Within r2SCAN on r2SCAN+rVV10 geometries, a surface O atom (bonded to H and Hf, and to Hf of the adsorbate; donating an H bond to O; 0.9 Å below the adsorbate-free surface's top heavy atom) beside the adsorbed product of the step O-H* + O-Hf(NEtMe)3* → (O)2Hf(NEtMe)2* + HNEtMe (earlier: Hf(NEtMe)4 binds at O-H and loses NEtMe as HNEtMe) on amorphous HfO2 with a surface OH density of 6.7 nm⁻² (coverage 0.84 per nm²) (remark: one small patch, and a learned potential made the glass; the product may have lower forms) is found to have a Bader charge of O (ground state) of -1.32 e and a Bader charge of O (with the core hole, counting its charge) of -1.01 e. One impact of a neutral 15 eV Ar atom on Br-terminated Si(100)-(2×1) (one Br per dimer atom) (incident along the normal, aimed at a point 0.1 Å from the middle of the widest gap between the top atoms, on a line that passes 1.90 Å from Si 1.2 Å below the top and 0.15 Å from Si 2.5 Å below the top, slab at 0 K, depths below the host's highest atom, negative above it) was studied in r2SCAN molecular dynamics (remark: the total energy wasn't well conserved; one trajectory, not a mean), where its kinetic energy of the slab (at 781.5 fs) equals 4.52 eV. a C dangling bond (backed by three Si) with added H near the interface of SiO2 on the polar faces of 4H-SiC (model 4) (0.9 Å into the 4H-SiC from interface 2, the C face, (000-1), of 4H-SiC against SiO2) was studied in r²SCAN (remark: one site in one model; a lower structure may be missing; the same calculation in HSE06 missed its lab check), where its binding energy (positive if bound) relative to interstitial H 7.2 Å into the 4H-SiC (Fermi level at the VBM of 4H-SiC) equals 3.09 eV, its binding energy (positive if bound) relative to interstitial H 7.2 Å into the 4H-SiC (Fermi level at mid-gap of 4H-SiC) equals 4.39 eV and its binding energy (positive if bound) relative to interstitial H 7.2 Å into the 4H-SiC (Fermi level at the CBM of 4H-SiC) equals 1.98 eV. Within HSE06, the (Si_Hf + H_i) complex in HZO (HfZrO4) (space group Pc, No. 7) (polar orthorhombic phase, Hf and Zr in alternate (001) planes, charge 0, spin 1/2, about C1 symmetry, nucleus: O with 1 Si at 1.64 Å, 1 Hf at 2.21 Å and 1 Zr at 2.22 Å, 1.64 Å from the atom with the most spin) (remark: this charge is never the stable one; the sign means little, as η is near 1) is found to have a quadrupole coupling eQVzz/h of ¹⁷O of -2.94 MHz and a field-gradient asymmetry η of 0.97. The recoil ejection of WO from the surface of initially bare W(110), then modified (added O: 3.5 per nm²) (kick along the outward normal to the group WO as a whole with ligands that it shared with its neighbours, which has 10 W-W and 2 O-W bonds to the surface and whose W lies 1.15 Å below the highest atom, 0.85 nm² cell at 0 K) was studied in r2SCAN+rVV10 on r2SCAN geometries (remark: the same calculation in r2SCAN missed its lab check on differences between elements' cohesive energies), where its frozen-atom removal energy (to take neutral WO far away with every atom frozen) equals 13.54 eV. A Zn atom (neighbours O at 1.92, 1.99 and 2.00 Å; H at 1.78 Å; nearest metal In at 2.90 Å; 1.78 Å from the defect) at interstitial H (charge -1; as H on metal; nearest metals Zn at 1.8 Å, In at 1.9 Å, Ga at 2.9 Å, Zn at 2.9 Å and In at 3.1 Å) in amorphous InGaZnO_x (In/Ga/Zn molar ratio 1/4/1) was studied in HSE06 ΔSCF on r2SCAN geometries (remark: not checked against measurements; a learned potential made the glass; usually not the lowest form at this charge; without the cell's charged background, about 0.2 eV higher per unit of positive charge), where its core-level Zn 2p binding-energy shift (relative to its element's mean in the defect-free film) equals 0.01 eV. Within r2SCAN+rVV10, the band of the Si-O stretch of OH bonded to Si (mixed with the bend of OH bonded to Si; motion of the slab's own bonds; the higher in wavenumber of 2 such; one mode per cell) at the reacting site before the step O-SiMe3* + SiH2(NEt2)2 → O-SiH2(NEt2)* + SiMe3(NEt2) (earlier: SiMe3(NMe2) binds at O-H and loses NMe2 as HNMe2) on α-cristobalite SiO2(101) surface with 4.9 single silanol groups per nm² (1.6 nm² cell) is found to have a mean length of the stretching bonds of 1.630 Å, a Cartesian force constant between the bond's two atoms (along the bond) of 26.3 eV/Å² and a share of the named motion in the band of 51 %. Within r²SCAN, an O atom (bonded to 2 Ga and 1 Zn; to 2 Ga and 2 Zn without the defect; 1.51 Å from the defect) at interstitial H (charge -1; as a hydroxyl; nearest metals Ga at 2.2 Å, Zn at 2.4 Å, Zn at 2.5 Å, Ga at 2.5 Å and Zn at 2.6 Å) in amorphous InGaZnO_x (In/Ga/Zn molar ratio 1/2/1) (remark: such values missed their lab check; a learned potential made the glass; metals trap two of the electrons, and in HSE06 such forms are almost never as stable as charge +1; includes a lasting rearrangement of the glass) is found to have a quadrupole coupling C_Q of ¹⁷O of -4.49 MHz and a field-gradient asymmetry η of 0.32. A Zn atom (with a share of the trapped electrons; neighbours O at 1.93, 1.99 and 2.00 Å; nearest metal Zn at 2.43 Å; 2.31 Å from the defect) at interstitial H (charge -1; as a hydroxyl; nearest metals Zn at 2.0 Å, Zn at 2.3 Å, Zn at 2.5 Å, Zn at 2.5 Å and Zn at 2.8 Å) in amorphous In-Zn oxide (In:Zn = 1:5) was studied in r2SCAN ΔSCF (remark: not checked against measurements; a learned potential made the glass; it may ionize in a larger cell; metals trap two of the electrons, and in HSE06 such forms are almost never as stable as charge +1; without the cell's charged background, about 0.2 eV higher per unit of positive charge), where its core-level Zn 2p binding-energy shift (relative to its element's mean in the defect-free film) equals -0.22 eV. the elementary step *CH3C(CH3)NCH → *CH3C(CH2)NCH + *H on the Ni/Si-terminated (010) facet of NiSi in the cell setting with b < a < c was studied in harmonic transition-state theory on RPBE//rev-vdW-DF2, where its log10 of the forward rate constant in s⁻¹ (200 °C) equals 7.1, its log10 of the forward rate constant in s⁻¹ (300 °C) equals 8.2, its log10 of the forward rate constant in s⁻¹ (400 °C) equals 9.0 and its log10 of the backward rate constant in s⁻¹ (300 °C, per site at unit coverages) equals 5.9. Within harmonic transition-state theory on r2SCAN+rVV10//rev-vdW-DF2, the reaction SiCl4* → SiCl3* + Cl* on Si-terminated Mo3Si(110) precovered with 11.8 N per nm² (1.35 nm² cell) (remark: the same calculation in rev-vdW-DF2 missed its lab check on clean surfaces' barriers; the surface itself rearranges; the layer rearranges into a higher form than its reference, and a lower one may exist; the layer rearranges into a lower form than its reference; the layer has a lower arrangement that the search missed; counts from the reactant's rearranged layer; may include a further rebuilding of the surface) is found to have a log10 of the backward rate constant in s⁻¹ (300 °C, per site at unit coverages) of -8.6. Within rev-vdW-DF2//r2SCAN+rVV10, the reaction Zr(CH3COO)2* + 2 F* → Zr vacancy + ZrF2(CH3COO)2(g) at a top Zr atom (originally bonded to 6 F) on (100) surface of β-ZrF4 (1.54 nm² cell) (remark: not checked against measurements) is found to have a desorption energy of the etch product of 3.63 eV. a bilayer of WSSe (Se-W-S from the bottom) on WSSe (S-W-Se from the bottom) with its upper layer shifted 5/12 of the cell's long diagonal from AbA AbA stacking (under a vertical pressure of 4 GPa, sites lettered from the bottom, anions in capitals, AbA BcB is at 1/3) was studied in r2SCAN+rVV10 (remark: not checked against measurements), where its energy (enthalpy) relative to AbA BcB stacking equals 18.95 meV per unit cell, its interlayer spacing between the facing atomic planes equals 3.020 Å and its electrostatic potential step (vacuum above minus below) equals -50.3 mV. Within r2SCAN on HSE06 geometries, the (Hf_In + Zn_In) complex in bixbyite indium oxide (charge +1, spin 1/2, on the In site with 6 O at a mean 2.19 Å and the In site with 6 O at a mean 2.19 Å, about C1 symmetry, nucleus: In with 6 O at 2.12 to 2.34 Å, 4.77 Å from the atom with the most spin) (remark: a lower, rearranged state exists; the isotropic part lacks core polarization) is found to have an isotropic ¹¹⁵In hyperfine coupling a of -127 MHz and an axial ¹¹⁵In hyperfine coupling b (A∥ = a + 2b) of 2.16 MHz. Ge on Al's site next to interstitial H in wurtzite AlN (space group P63mc) (charge +1, spin 1/2, about Cs symmetry, nucleus: Al with 4 N at 1.88 to 1.90 Å, 3.96 Å from the atom with the most spin) was studied in r2SCAN on HSE06 geometries (remark: this charge is never the stable one; the isotropic part lacks core polarization), where its isotropic ²⁷Al hyperfine coupling a equals 30.7 MHz and its axial ²⁷Al hyperfine coupling b (A∥ = a + 2b) equals 2.94 MHz. The etch step (*Ge)2(*SiH)Ge• + CF3I(g) → (*Ge)2(*SiH)GeI + CF3(g) (the dangling bond taking I from CF3I) on (2×1)-reconstructed Si0.5Ge0.5(100) surface with each dimer atom terminated by one hydrogen atom (1.22 nm² cell) was studied in r2SCAN+rVV10 (remark: one random arrangement of the alloy), where its zero-point correction to the adsorption energy before reaction equals 0.01 eV and its zero-point correction to the reaction energy (from the separated reactants to the separated products) equals -0.03 eV.